Computed values

At the r²SCAN level, a (100) film of Au8Ag3 (about 13 Å thick ({510} on the underlying cubic axes)) shows a density of electronic states g(E) within roughly 0.2 eV on either side of the Fermi level of 0.263 states/eV per atom.